First-principles data

At the r2SCAN+rVV10 level, C2/c Nb2O5(100) on P42/mnm MoO2(101) (remark: carriers leaked into the film; an idealized interface; this method failed its lab check) shows a clamped-ion interfacial 1/C of -0.4 m²/F and a frozen-ion interfacial contribution to the equivalent oxide thickness of -0.1 Å.
According to r2SCAN+rVV10, P-3m1 Ca(OH)2(0001) on P42/mnm RuO2(100) (remark: an idealized interface; this method failed its lab check) has a clamped-ion interfacial 1/C of -2.0 m²/F and a frozen-ion interfacial contribution to the equivalent oxide thickness of -0.7 Å.
According to r2SCAN+rVV10, rhombohedral LaAlO3(01-12) on cubic Nb(100), which rearranged (remark: an idealized interface; this method failed its lab check) has a clamped-ion interfacial 1/C of 0.6 m²/F and a frozen-ion interfacial contribution to the equivalent oxide thickness of 0.2 Å.
At the r2SCAN+rVV10 level, P42/nmc ZrO2(100), distorted by relaxation, on Pm-3m RuAl(110) (remark: an idealized interface; this method failed its lab check) shows a clamped-ion interfacial 1/C of -0.3 m²/F and a frozen-ion interfacial contribution to the equivalent oxide thickness of -0.1 Å.
According to r2SCAN+rVV10, cubic BaF2(111) on hexagonal Ti(0001) (remark: an idealized interface; this method failed its lab check) has a clamped-ion interfacial 1/C of -2.9 m²/F and a frozen-ion interfacial contribution to the equivalent oxide thickness of -1.0 Å.
According to r2SCAN+rVV10, epitaxial SrZrO3 on Ge(001), with 0 added O atoms (remark: an idealized interface; not checked against measurements) has a clamped-ion interfacial 1/C of 9.0 m²/F and a frozen-ion interfacial contribution to the equivalent oxide thickness of 3.1 Å.
According to r2SCAN+rVV10, P-1 HfZrO4(101) on Fm-3m Pt(100) (remark: an idealized interface; this method failed its lab check) has a clamped-ion interfacial 1/C of 0.8 m²/F and a frozen-ion interfacial contribution to the equivalent oxide thickness of 0.3 Å.
According to r2SCAN+rVV10, orthorhombic SrHfO3(010) on hexagonal WC(10-10) (remark: an idealized interface; this method failed its lab check) has a clamped-ion interfacial 1/C of -0.8 m²/F and a frozen-ion interfacial contribution to the equivalent oxide thickness of -0.3 Å.
At the r2SCAN+rVV10 level, monoclinic La2SiO5(100) on cubic Ni(110) (remark: an idealized interface; this method failed its lab check) shows a clamped-ion interfacial 1/C of -0.4 m²/F and a frozen-ion interfacial contribution to the equivalent oxide thickness of -0.1 Å.
According to r2SCAN+rVV10, cubic MgAl2O4(110) on cubic FeCo(110) (remark: an idealized interface; this method failed its lab check) has a clamped-ion interfacial 1/C of 0.3 m²/F and a frozen-ion interfacial contribution to the equivalent oxide thickness of 0.1 Å.
According to r2SCAN+rVV10, cubic BaF2(111) on cubic Ta(110) (remark: an idealized interface; this method failed its lab check) has a clamped-ion interfacial 1/C of -2.9 m²/F and a frozen-ion interfacial contribution to the equivalent oxide thickness of -1.0 Å.
According to r2SCAN+rVV10, cubic ZrO2(110) (distorted by relaxation) on hexagonal WC(11-20) (remark: an idealized interface; this method failed its lab check) has a clamped-ion interfacial 1/C of -0.6 m²/F and a frozen-ion interfacial contribution to the equivalent oxide thickness of -0.2 Å.
At the r2SCAN+rVV10 level, I41/amd TiO2(112) on monolayer WS2 (remark: carriers leaked into the film; an idealized interface; this method failed its lab check) shows a clamped-ion interfacial 1/C of 14.6 m²/F and a frozen-ion interfacial contribution to the equivalent oxide thickness of 5.0 Å.
According to r2SCAN+rVV10, hexagonal BN(0001) on cubic Al(111) (remark: an idealized interface; this method failed its lab check) has a clamped-ion interfacial 1/C of 4.6 m²/F and a frozen-ion interfacial contribution to the equivalent oxide thickness of 1.6 Å.
At the r2SCAN+rVV10 level, Pnma SrZrO3(001) on Pm-3m FeCo(110) (remark: an idealized interface; this method failed its lab check) shows a clamped-ion interfacial 1/C of -1.3 m²/F and a frozen-ion interfacial contribution to the equivalent oxide thickness of -0.5 Å.
According to r2SCAN+rVV10, Pnma YF3(010) on P42/mnm IrO2(100) (remark: an idealized interface; this method failed its lab check) has a clamped-ion interfacial 1/C of 1.6 m²/F and a frozen-ion interfacial contribution to the equivalent oxide thickness of 0.6 Å.
According to r2SCAN+rVV10, P21/c La2Si2O7(001) on P4/mmm TiAl(001) (remark: an idealized interface; this method failed its lab check) has a clamped-ion interfacial 1/C of -0.9 m²/F and a frozen-ion interfacial contribution to the equivalent oxide thickness of -0.3 Å.
According to r2SCAN+rVV10, orthorhombic Si2N2O(010) on cubic Ni(111) (remark: an idealized interface; this method failed its lab check) has a clamped-ion interfacial 1/C of -2.5 m²/F and a frozen-ion interfacial contribution to the equivalent oxide thickness of -0.9 Å.
At the r2SCAN+rVV10 level, tetragonal LaOF(001) on orthorhombic SrRuO3(010) (remark: an idealized interface; this method failed its lab check) shows a clamped-ion interfacial 1/C of 0.2 m²/F and a frozen-ion interfacial contribution to the equivalent oxide thickness of 0.1 Å.
According to r2SCAN+rVV10, tetragonal LaOCl(001) on ML WSe2 (remark: an idealized interface; this method failed its lab check) has a clamped-ion interfacial 1/C of 12.5 m²/F and a frozen-ion interfacial contribution to the equivalent oxide thickness of 4.3 Å.
According to r2SCAN+rVV10, cubic ZrO2(111) (distorted by relaxation) on cubic Pt(111), which rearranged (remark: an idealized interface; this method failed its lab check) has a clamped-ion interfacial 1/C of 0.1 m²/F and a frozen-ion interfacial contribution to the equivalent oxide thickness of 0.0 Å.
According to r2SCAN+rVV10, P4/nmm LaOCl(001) on Fm-3m Au(100) (remark: an idealized interface; this method failed its lab check) has a clamped-ion interfacial 1/C of 2.8 m²/F and a frozen-ion interfacial contribution to the equivalent oxide thickness of 1.0 Å.
According to r2SCAN+rVV10, monoclinic La2SiO5(010) on cubic Rh(111) (remark: an idealized interface; this method failed its lab check) has a clamped-ion interfacial 1/C of 0.5 m²/F and a frozen-ion interfacial contribution to the equivalent oxide thickness of 0.2 Å.
At the r2SCAN+rVV10 level, trigonal Mg(OH)2(0001) on ML MoTe2 (remark: an idealized interface; this method failed its lab check) shows a clamped-ion interfacial 1/C of 9.4 m²/F and a frozen-ion interfacial contribution to the equivalent oxide thickness of 3.2 Å.
According to r2SCAN+rVV10, orthorhombic ZrO2(210) on hexagonal Ti(0001) (remark: an idealized interface; this method failed its lab check) has a clamped-ion interfacial 1/C of -3.8 m²/F and a frozen-ion interfacial contribution to the equivalent oxide thickness of -1.3 Å.
According to r2SCAN+rVV10, P4/nmm LaOBr(001) on Im-3m W(100) (remark: an idealized interface; this method failed its lab check) has a clamped-ion interfacial 1/C of -2.9 m²/F and a frozen-ion interfacial contribution to the equivalent oxide thickness of -1.0 Å.
According to r2SCAN+rVV10, tetragonal ZrO2(001) on tetragonal MoO2(001) (remark: an idealized interface; this method failed its lab check) has a clamped-ion interfacial 1/C of 3.7 m²/F and a frozen-ion interfacial contribution to the equivalent oxide thickness of 1.3 Å.
According to r2SCAN+rVV10, Fd-3m MgAl2O4(100) on Im-3m Fe(100) (remark: an idealized interface; this method failed its lab check) has a clamped-ion interfacial 1/C of 0.5 m²/F and a frozen-ion interfacial contribution to the equivalent oxide thickness of 0.2 Å.
At the r2SCAN+rVV10 level, epitaxial BaO on Si(001), with 6 added O atoms (remark: an idealized interface; not checked against measurements) shows a clamped-ion interfacial 1/C of 11.7 m²/F and a frozen-ion interfacial contribution to the equivalent oxide thickness of 4.0 Å.
According to r2SCAN+rVV10, tetragonal HfSiO4(101) on W(110) [Im-3m] (remark: an idealized interface; this method failed its lab check) has a clamped-ion interfacial 1/C of -0.5 m²/F and a frozen-ion interfacial contribution to the equivalent oxide thickness of -0.2 Å.
At the r2SCAN+rVV10 level, Fm-3m BaF2(111) on P63/mmc Co(0001) (remark: an idealized interface; this method failed its lab check) shows a clamped-ion interfacial 1/C of -1.4 m²/F and a frozen-ion interfacial contribution to the equivalent oxide thickness of -0.5 Å.
At the r2SCAN+rVV10 level, trigonal La2O3(0001) on hexagonal WN(10-10) (remark: an idealized interface; this method failed its lab check) shows a clamped-ion interfacial 1/C of 2.4 m²/F and a frozen-ion interfacial contribution to the equivalent oxide thickness of 0.8 Å.